Calculated properties

We ran PBEsol on r²SCAN geometries on Rh in solid solution in Si1 Ti1 (Pnma) (Δμi ≤ 0 and vacancy E_f ≥ 0 as the only bounds on the rich limits, no limits from other compounds) (remark: the same calculation in r2SCAN missed its lab check; this route is in doubt) and found that its equilibrium Ea for Si-vacancy-assisted diffusion from the ground-state site, Ti-rich is 3.12 eV and its equilibrium activation energy Q for diffusion via Si vacancies in the Si-rich limit, measured from its lowest-energy site is 6.36 eV.